First-principles data

With PET-MAD-S 1.6 (machine-learned potential), we obtain for B2 MgAg (Pm-3m) (remark: without LO-TO splitting) a highest zone-center phonon frequency of 206 cm-1.